DFT results

Compound, System, Theory, Remark, Result
clean GaN(10-10), "neutral Sb atom on N's site, 1.32 nm² cell", rev-vdW-DF2//r2SCAN+rVV10, r2SCAN+rVV10 missed its lab check; includes a rearrangement of the surface, "subsurface segregation energy from layer 6 to layer 2, negative if favored -3.77 eV; E(layer 3) − E(layer 6) -0.74 eV"
clean AlN(0001)-(2×2) surface with Al adatoms, "neutral As atom on N's site, 1.00 nm² cell", RPBE//r2SCAN+rVV10, r2SCAN+rVV10 missed its lab check; includes a rearrangement of the surface, segregation energy from the sixth atomic layer to the second atomic layer (negative if favourable) -2.83 eV; segregation energy from the sixth atomic layer to the fourth atomic layer (negative if favourable) -0.72 eV